According to HSE06 on r²SCAN+rVV10 geometries, (Ga, Lu)-codoped AlN in the rocksalt structure (4.17% and 4.17% of cation sites, respectively) (zero pressure, one Al44Ga2Lu2N48 SQS) (remark: not checked against measurements) has a ΔE_VBM with respect to the wurtzite phase (aligned at anion sites) of 0.91 eV and a ΔEc relative to wurtzite (anion-aligned) of 0.83 eV. At the r2SCAN meta-GGA level, a Ga atom (bonded to 4 O; to 5 O without the defect; 2.34 Å from the defect) at an O vacancy (charge +2; the missing O was bonded to 4 Ga; nearest metals Ga at 2.0 Å, Ga at 2.1 Å, Ga at 2.3 Å, Ga at 2.4 Å and Ga at 3.6 Å) in amorphous Ga-Zn-O with Ga:Zn = 5:1 (remark: not checked against measurements; a learned potential made the glass; without the cell's charged background, about 0.2 eV higher per unit of positive charge; with the core hole its sign may differ) shows a ΔEB(Ga 1s, initial state) with respect to the pristine-film Ga average of 0.47 eV and an initial-state Ga 1s core-level binding energy shift relative to the same atom in the defect-free structure of 0.28 eV. According to PBE0-D3(BJ)//ωB97X-D3(BJ) (ωB97X-V for some structures), the complex of WH4(O) with SiH3Cl formed when WH3(O)Cl and SiH4 exchange ligands in the gas phase (S = 0) (remark: not checked against measurements) has a H_rel (298 K, separated reactants as zero) of 0.8 kJ mol⁻¹. According to ωB97X-D3(BJ), the transition state of the gas-phase protolysis W((CH3)3CN)2(N(CH3)2)2 + HCOOH → W((CH3)3CN)2(N(CH3)2)(HCOO) + HN(CH3)2 (singlet path) has a bond-breaking W···N distance of 2.08 Å, a Mayer bond order of the breaking W–N bond of 0.72, a bond-breaking H···O distance of 1.09 Å, a Mayer bond order of the breaking H–O bond of 0.73, a bond-forming W···O distance of 2.81 Å and a Mayer bond order (MBO) of the W–O bond being formed of 0.16. According to RPBE, the IrO2(110)-supported Mo_3 cluster (bare support) (most stable configuration found, no reaction with the surface) (remark: the same calculation in r2SCAN+rVV10 missed its lab check; may include a change of the surface itself; rests on an intact structure that is metastable against reacting with the surface; the thin slab distorts) has a binding energy per atom relative to isolated adatoms (positive = bound) of 0.42 eV, a detachment energy of one atom to an isolated adatom of 0.32 eV, a formation energy per atom relative to the bulk metal of 0.91 eV and a cluster binding energy per atom with respect to atoms in vacuum (> 0 if bound) of 4.74 eV. According to r2SCAN meta-GGA, an O atom (bonded to 3 Ga and 1 Zn; 3.53 Å from the defect) at interstitial H (charge -1; as a hydroxyl; nearest metals Zn at 2.4 Å, Zn at 2.4 Å, Zn at 2.5 Å, Zn at 2.6 Å and Ga at 2.7 Å) in amorphous Ga-Zn oxide (Ga:Zn = 1:1) (remark: not checked against measurements; a learned potential made the glass; metals trap two of the electrons; includes a lasting rearrangement of the glass; without the cell's charged background, about 0.2 eV higher per unit of positive charge; with the core hole its sign may differ) has a ΔEB(O 1s, initial state) with respect to the pristine-film O average of 1.22 eV and an initial-state O 1s core-level binding energy shift relative to the same atom in the defect-free structure of -0.03 eV. At the r²SCAN+rVV10 level, a freestanding (010)-oriented HfO2 thin film 6 cation layers thick, cut from the ferroelectric orthorhombic Pca2_1 phase (polar axis c, 2×1 cell, bare, doped with 2 Gd for Hf and 1 O vacancy per 53 Å² cell, dopants in the outermost cation layer at the face with the higher vacuum level before doping) (remark: not checked against measurements) shows a mean bond-vector displacement upon doping in cation plane 1, counted from the undoped film's higher-vacuum-level face of 0.69 Å, a mean bond-vector displacement upon doping in cation plane 2, counted from the undoped film's higher-vacuum-level face of 0.26 Å, a mean bond-vector displacement upon doping in cation plane 3, counted from the undoped film's higher-vacuum-level face of 0.10 Å, a mean bond-vector displacement upon doping in cation plane 4, counted from the undoped film's higher-vacuum-level face of 0.02 Å, a mean bond-vector displacement upon doping in cation plane 5, counted from the undoped film's higher-vacuum-level face of 0.01 Å and a mean bond-vector displacement upon doping in cation plane 6, counted from the undoped film's higher-vacuum-level face of 0.00 Å. At the r²SCAN+rVV10 level, polar o-HfO2 with 6.25% of the cations replaced by La and 1.56% of the O sites left vacant as compensation (coherent with the (001) plane of the polar phase at -2% biaxial strain, in its own most stable orientation, one SQS supercell (Hf30La2O63)) (remark: not checked against measurements) shows an energy relative to the polar orthorhombic Pca2_1 film of -23.3 meV per formula unit. According to TASK on r²SCAN geometries, antimony-doped Ga2O3 in the α (R-3c) phase (Sb on 6.25% of Ga sites, 2.6×10²¹ Sb atoms per cm³) (neutral dopants in a periodic supercell, undoped r2SCAN lattice parameters, without SOC) (remark: not checked against measurements) has a calculated center of gravity of the in-gap impurity band relative to the valence-band maximum of 2.95 eV, a calculated lower edge of the in-gap impurity band relative to the VBM of 2.61 eV, a calculated E_top − E_VBM for the impurity band in the gap of 3.01 eV, a filling factor of the impurity band within the energy gap of 100 %, a projection of the in-gap impurity band onto the Sb atom of 35 % and a contribution from the neighbours of Sb to the impurity band in the band gap of 54 %. According to r²SCAN+rVV10, the reaction F* + H* → HF(g) (recombinative desorption) at two neighbouring top atoms (C-F and C-H) on otherwise H-passivated 4H-SiC (000-1) surface (cell area 0.98 nm²) (remark: its k-points omit Γ, so the gap may be too wide) has an energy of the slab's highest occupied state with respect to vacuum prior to reaction of -4.58 eV, a lowest unoccupied energy level of the starting slab with respect to vacuum of -1.41 eV and a highest occupied level of the slab relative to the vacuum level after the reaction and removal of any gaseous product of -4.39 eV. At the optB86b-vdW level, a bilayer of GaSe-type Ga2SeTe (Te-Ga-Ga-Se from the bottom) on ZrSe2 in AbC AbbA stacking (site letters run upward, cations lowercase and anions uppercase, layers constrained to equal in-plane lattice constants) (remark: not checked against measurements; rough, as the gap is nearly or fully closed; sensitive to the choice of valence shells) shows a vdW gap d_vdW (atomic plane to atomic plane) of 3.175 Å. According to rev-vdW-DF2, the cleavage of CH3OH* into CH2OH* and H* on the (111) face of iridium predosed with 2.5 Me-amd per square nanometre (1.61 nm² cell, Me-amd: N,N'-dimethylacetamidinate) has a C–H distance in the transition state, breaking bond of 1.49 Å, an imaginary frequency of the transition state (magnitude, rigid slab) of 787 1/cm, a net adsorbate charge at the transition state from Bader analysis of -0.02 e and a change in forward activation energy on including zero-point energy of -0.14 eV. At the LAK on r²SCAN geometries level, an O atom (bonded to 4 In; to 3 In without the defect; 2.80 Å from the defect) at an O vacancy with one H 2.3 Å away (charge -1; as H on metal; the missing O was bonded to 3 In; the metals nearest to the vacant site are In at 1.5 Å, In at 1.9 Å, In at 2.3 Å, In at 3.1 Å and In at 3.5 Å) in amorphous indium gallium zinc oxide with an atomic ratio of In:Ga:Zn = 10:1:1 (remark: such values missed their lab check; a learned potential made the glass; it may ionize in a larger cell; metals trap two of the electrons, and in HSE06 such forms are almost never as stable as charge +1) shows a ¹⁷O NMR quadrupolar coupling parameter C_Q of 2.78 MHz. At the B3LYP-D4/C-PCM level, the fourth transition state in the aqueous oxidation of the Ga-N bond of GaCl2(H2O)-NH2 (a cluster model of GaN) by Br2 (3 further explicit waters, etchant at 1 mol/L, multistep oxidation; at this point: Ga-N breaks) (remark: the vibrations don't confirm a saddle) shows a Ga–N distance to the leaving group of 3.075 Å and a modulus of the imaginary frequency ωi of 10 1/cm. According to r2SCAN meta-GGA, an O atom (neighbours Ga at 1.84 Å (which has 4 O), Ga at 1.91 Å (5 O), Ga at 1.93 Å (3 O); 2.57 Å from the defect) at an O vacancy with one H 2.4 Å away (charge 0; as H on metal; the missing O was bonded to 2 In and 1 Ga; the metals nearest to the vacant site are Ga at 1.7 Å, In at 2.0 Å, In at 2.6 Å, In at 3.1 Å and Ga at 3.5 Å) in amorphous In-Ga-O with In:Ga = 1:2 (remark: not checked against measurements; a learned potential made the glass; this form is never the stable one in HSE06) has a Fermi contact coupling A_iso of ¹⁷O of -61.1 MHz, a smallest-magnitude principal value of the ¹⁷O hyperfine tensor of -51.2 MHz, a ¹⁷O hyperfine coupling Ayy (intermediate-magnitude principal value) of -51.5 MHz and a ¹⁷O hyperfine coupling Azz (largest-magnitude principal value) of -80.5 MHz. According to detailed balance with unit sticking on rev-vdW-DF2, AlClI2 adsorbed on Al/Cu-terminated η2-CuAl(001) (axes b < c < a) (remark: this method missed its lab check on binding energies) has a log10 k_des(200 °C) in s⁻¹ of -7.9, a log10 k_des(300 °C) in s⁻¹ of -3.6 and a log10 k_des(400 °C) in s⁻¹ of -0.6.